DFT results

* adsorbed H2O2 on a fluorinated monoclinic ZrO2 (-111) surface carrying 18.0 F atoms per nm², molecularly adsorbed at 0.75 per nm²: RPBE-D3//r²SCAN+rVV10 (remark: not checked against measurements; the surface is metastable, as it has a lower form; a bond of the surface opens) adsorption energy E_ads (negative = exothermic) -0.62 eV
* gaseous GeMe2(NH2), name: amidodimethylgermanium: ωB97M-V//ωB97X-D3(BJ) Ge 4p AO contribution to the ionized MO (vertical ionization) 48 %, N 2p AO contribution to the ionized MO (vertical ionization) 17 %, Ge 4s AO contribution to the ionized MO (vertical ionization) 14 %, C 2p AO contribution to the ionized MO (vertical ionization) 10 %, H 1s AO contribution to the ionized MO (vertical ionization) 6 %, fraction of the orbital vacated by vertical ionization not spanned by the occupied free-atom shells 4 %
* amorphous In-Ga oxide (In:Ga = 3:1), O atom (bonded to 2 In and 1 Ga at 1.80 to 2.34 Å), defect-free, quenched sample 3: r2SCAN (remark: such values missed their lab check; a learned potential made the glass) C_Q (e²qQ/h) of ¹⁷O 5.94 MHz, asymmetry ηQ of the quadrupole coupling tensor 0.80
* MoOCl4 + SiI3 → MoOCl3 + SiClI3 reaction with all species adsorbed on Si-terminated Mo3Si(110): harmonic transition-state theory on rev-vdW-DF2 (remark: this method missed its lab check on barriers) log₁₀(k1/s⁻¹), forward step, per site with θ = 1 for each adsorbed reactant, T = 200 °C 1.6, log₁₀(k1/s⁻¹), forward step, per site with θ = 1 for each adsorbed reactant, T = 300 °C 3.6, log₁₀(k1/s⁻¹), forward step, per site with θ = 1 for each adsorbed reactant, T = 400 °C 5.0, log10 of the backward rate constant in site⁻¹ s⁻¹ at 300 °C and unit coverages 1.7
* the gas-phase reaction PMe2Cl → PMe2 + Cl: a collision-limit estimate on r²SCAN-D4//PBE0-D3(BJ) (remark: not checked against measurements) upper-limit estimate of log10(k∞ / s⁻¹) at T = 200 °C -21.5, upper-limit estimate of log10(k∞ / s⁻¹) at T = 300 °C -14.8, upper-limit estimate of log10(k∞ / s⁻¹) at T = 400 °C -10.1
* otherwise H-passivated 4H-SiC(0001) surface with bilayer-high steps, reaction F* + H* → HF(g) (recombinative desorption) at an atom of a step's edge and the lower terrace's nearest (C-F and Si-H), periodic surface cell, 2.62 nm²: transition-state theory on HSE06-D3(BJ)//r²SCAN+rVV10 (remark: r2SCAN+rVV10 missed its lab check on barriers) log k (base 10, s⁻¹), 1100 °C 4.1, log k (base 10, s⁻¹), 1350 °C 5.6, log k (base 10, s⁻¹), 1600 °C 6.8
* substitutional fluorine impurity (F_O) in amorphous In-Ga-Zn-O of composition In:Ga:Zn = 4:1:1, 3-fold O site, pre-defect bonds to In of 2.07/2.10/2.23 Å: r2SCAN (remark: a learned potential made the glass; not checked against measurements; one site in one model) energy change on filling the oxygen vacancy from ½F2 (charge 0 before and +1 after, Fermi level at the conduction band edge, negative if favourable) -5.21 eV, energy change on filling the oxygen vacancy from ½F2 (charge +2 before and +1 after, Fermi level at the conduction band edge, negative if favourable) -4.31 eV
* the aqueous reaction HOCl + Ge(OH)2(GeH3)2 → HCl + Ge(OH)2(GeH3)(OGeH3), undissociated molecules at 1 mol/L in pure water, no explicit solvent: LC-ωPBE-D3(BJ)/SMD//B3LYP-D4 (remark: checked against only a few measurements) reaction free energy at 25 °C -296.2 kJ mol⁻¹
* the (30-31)[1-210] symmetric tilt grain boundary in hcp Os: r2SCAN largest interstitial site radius, taken to the nearest atomic centre rather than the atom's surface 2.16 Å
* hydrogenated amorphous SiC with 42 atomic percent hydrogen (simulated as Si40C44H60), reaction Si-Si + HCl → Si-Cl + H-Si of one molecule with one Si-Si bond, for cleavage of one typical 2.39 Å bond between the Si under attack (bound to 1 H, 2 C, 1 Si) and the departing Si (bound to 2 C, 2 Si, at 95°, 115° and 130° to that bond): r²SCAN on r²SCAN+rVV10 geometries (remark: barely checked against measurements; the glass is a bond-switching model; probably about 0.2 eV too low, to judge by coupled cluster on molecules; the highest of 2 saddles) transition-state energy relative to the gas-phase molecule and pristine glass 2.62 eV, transition-state energy above the molecule's lowest state beside the bond 1.93 eV
* the gas-phase reaction MgF2 + H2O → MgF(OH) + HF: PBE0-D3(BJ) (remark: not checked against measurements) reaction enthalpy at 298 K 56.8 kJ mol⁻¹, ΔS of reaction at T = 298 K and p = 1 bar 13 J/(mol K)
* Ta2N (space group P-31m), Ag_i diffusion: r2SCAN Bader charge of Ag in the lowest-energy configuration -0.81 e, magnetic moment of the silver atom in the minimum-energy configuration 0.0 μ_B, relaxation volume in the lowest-energy state 17.5 Å3, d_min(Ag-Ta) in the lowest-energy configuration 2.47 Å, d_min(Ag-N) in the lowest-energy configuration 2.59 Å
* CoAl (space group Pm-3m), unsupported nanowire of diameter 0.64 nm with its axis along [111], made, 14 atoms/cell, cell formula Al7Co7: RPBE on rescaled PBEsol geometries (remark: this method missed its lab check on elements' work functions) workfunction ϕ 4.32 eV
* monoclinic HfO2 (space group P21/c), interstitial N, charge 0, at a 3-fold site of O, C1 symmetry, local vibrational mode: the only one, mainly a stretch of O-N: r2SCAN (remark: its lab check passed, but had no case like this) harmonic wavenumber shift Δν for ¹⁵N-for-¹⁴N substitution at the defect's nitrogen atom -16.1 cm-1, change in harmonic vibrational frequency on ¹⁸O labelling of one ¹⁶O lying 1.40 Å from the N of the defect -28.3 cm-1
* OH-terminated α-Al2O3(1-102) with terminal and bridging OH densities of 4.1 and 4.1 nm⁻², respectively, surface Al atom (bonded to 6 O; 3.1 Å below the surface's top heavy atom; one of 10 alike): r²SCAN ΔSCF on r²SCAN+rVV10 geometries (remark: its calibration, in a metal, may not carry over) Al 2p3/2 core-electron binding energy (CEBE) relative to vacuum after calibration to a single measured line 79.00 eV
* LiTaO3 (space group R3c), LiNbO3-type, (0001)[-1100] shear, other stress components relaxed: r2SCAN (remark: past the first instability in r2SCAN) strain along the plane normal under 17.5% shear 2.6 %, strain along the plane normal under 18.4% shear 2.9 %, strain along the plane normal under 19.2% shear 3.2 %, strain along the plane normal under 21% shear 3.8 %, strain along the plane normal under 24.5% shear 5.4 %
* C at the coincidence interface of Mo(110) with O-terminated α-quartz SiO2(0001), one solute atom per 1.19 nm², matched at 17:6 surface cells, rotated by 4.7°, SiO2 strained by -0.9% and -4.3%: RPBE (remark: the same calculation in r2SCAN missed its lab check; an idealized interface, with no sites tried inside the SiO2; the partner has distorted; the conductor would break within itself first; the fracture surfaces are metastable; the bare oxygen-rich face may have a lower form) change in ideal work of separation per segregant atom, Rice-Wang thermodynamic model, segregant on the Mo fracture surface (negative if embrittling) -0.17 eV
* Ru substituting for Si at the (011) twin boundary in C54 TiSi2, one solute atom per 1.13 nm², with a the shortest axis and c the longest: RPBE (remark: not checked against measurements) ΔE_seg for the lowest-energy segregation site, bulk TiSi2 substitutional reference (negative = attractive) -0.57 eV
* V_O near the a-HfO2/a-InGaZnO4 interface, site with 2 Ga, 1 In and 1 Zn neighbors in amorphous InGaZnO4, 5.1 Å away from interface 1: r2SCAN (remark: one site in one model; one charge is only metastable; the defect moves or rebonds away from this site; not converged with the cell's size; a lower structure may be missing; the same calculation in HSE06 missed its lab check) defect level (+2/+1) above EV of a-InGaZnO4 3.44 eV
* bare Cu(111) surface, reaction HfCp(NMe2)3 → Hf(C5H5)(NMe2)2* + NMe2* (HfCp(NMe2)3 = (cyclopentadienyl)tris(dimethylamido)hafnium) at a full inhibitor layer of HCOOH (bound by HCOOH → CHO2* + ½ H2; 6.7 per nm²), cell footprint 1.48 nm², gas pressure set to 10 Pa: transition-state theory on r²SCAN+rVV10 (remark: not checked against measurements; a lower path may exist; a surface atom is drawn up, over an unknown barrier; from a constrained structure, not a true saddle; the inhibitors move aside, over an unknown barrier; with estimated vibrations) log10 of the prefactor of the reaction from the adsorbed state in s⁻¹ at 250 °C 9.8, log10 of the forward rate constant from the adsorbed state (s⁻¹) at 250 °C -12.3
* h-BN, tungsten atom occupying a boron lattice site: r²SCAN+rVV10 with HSE06 band edges (remark: spin-orbit coupling matters here, and is left out; less sure for a partly filled d or f shell; an unsure finite-size correction; the host's gap may be too narrow) trap level Et − Ev (+1/+2) 1.04 eV, trap depth Ec − Et (+1/+2) 4.48 eV
* the reaction CoCp2* + O* → Co(cyclo[CCHCHCHCH])(Cp)* + OH* on Co(0001): optB88-vdW//rev-vdW-DF2 (remark: the same calculation in rev-vdW-DF2 missed its lab check) activation barrier with respect to the separately adsorbed reactants 0.90 eV
* reaction Si(O)H2(g) + e⁻ → SiH2⁺(g) + O(g) + 2e⁻: CCSD(T)//ωB97X-D3(BJ) (remark: not checked against measurements) thermodynamic threshold energy at 0 K 15.35 eV
* surface reaction CH2CO_ads → CH2_ads + CO_ads over Pt(111): rev-vdW-DF2 (remark: not checked against measurements) energy of reaction with all species adsorbed separately -0.44 eV
* cyclo[CCCHCHCHCH]_ad → CCHCHCHCHC_ad on the (0001) surface of Ru: harmonic transition-state theory on r²SCAN+rVV10//rev-vdW-DF2 (remark: the same calculation in rev-vdW-DF2 missed its lab check on barriers) log10(kf/s⁻¹) at 200 °C 5.1, log10(kf/s⁻¹) at 300 °C 6.5, log10(kf/s⁻¹) at 400 °C 7.5, log10 kb(300 °C) in s⁻¹, backward reaction -2.9
* H-terminated Ge(111) (one H per surface Ge atom), etch step (*Ge)3GeH + H2(g) → (*Ge)2GeH2 + *GeH (H2 breaking the Ge-Ge back bond), supercell cross-section 1.25 nm²: r²SCAN+rVV10 Ge-H distance at the transition state (a bond that the reaction forms, shorter of two) 1.85 Å, Ge-H distance at the transition state (a bond that the reaction forms, longer of two) 2.01 Å, scissile H–H bond length in the transition-state geometry 0.88 Å, scissile Ge–Ge bond length in the transition-state geometry 3.21 Å, TS imag. freq. (lower limit) 983 cm-1
* alpha-quartz SiO2, gallium atom occupying a silicon lattice site, charge 0, spin 1/2, about C1 symmetry, nucleus: Si with 4 O at 1.60 to 1.63 Å, 3.53 Å from the atom with the most spin: DD-PBE0 on HSE06 geometries (remark: HSE06, which gave the structure, may spread the hole too far) Voronoi spin population of the atom 0.000 electrons
* a-InGaZnO (In:Ga:Zn = 2:1:2), Zn atom (neighbours O at 1.93, 1.97, 2.04 and 2.04 Å; nearest metal Zn at 2.97 Å; 3.81 Å from the defect) at an O vacancy (charge +2; the missing O was bonded to 2 Ga and 1 Zn; nearest metals Zn at 2.1 Å, Ga at 2.3 Å, Ga at 2.8 Å, Zn at 3.1 Å and In at 3.1 Å): HSE06 ΔSCF on r²SCAN geometries (remark: not checked against measurements; a learned potential made the glass; without the cell's charged background, about 0.2 eV higher per unit of positive charge) Zn 2p XPS binding energy shift vs. the mean over Zn atoms in the defect-free film -0.17 eV
* Si2N2O (space group Cmc21), B on Si's site next to interstitial H, charge -1, spin 1/2, about C1 symmetry, nucleus: O with 1 B at 1.48 Å and 1 Si at 1.60 Å, 2.29 Å from the atom with the most spin: HSE06 (remark: this charge is never the stable one) site-projected net spin of p character (PAW sphere) 0.031 electrons
* a-InGaZnO (In:Ga:Zn = 3:2:1), Ga atom (bonded to 5 O at 1.86 to 2.24 Å), sample 2, generated by quenching, no defect introduced: LAK on r²SCAN geometries (remark: such values missed their lab check; a learned potential made the glass) quadrupole interaction constant C_Q of the ⁷¹Ga nucleus 11.2 MHz
* MgCl2(10-14), reaction Mg* + Cl* + HI(g) → MgI* + HCl(g) at a top Mg atom (originally bonded to 5 Cl), 1.56 nm² cell: HSE06-D3(BJ)//r²SCAN+rVV10 (remark: not checked against measurements) reaction energy of the ligand's uptake -0.03 eV
* gallium zinc oxide (amorphous, 1 Ga per 1 Zn), O atom (bonded to 1 Ga and 2 Zn; 3.72 Å from the defect) at interstitial H (charge -1; as a hydroxyl; nearest metals Ga at 2.4 Å, Zn at 2.4 Å, Zn at 2.7 Å, Zn at 3.1 Å and Zn at 3.2 Å): HSE06 on r²SCAN geometries (remark: such values missed their lab check; a learned potential made the glass; metals trap two of the electrons, and in HSE06 such forms are almost never as stable as charge +1; includes a lasting rearrangement of the glass) C_Q (e²qQ/h) of ¹⁷O 5.14 MHz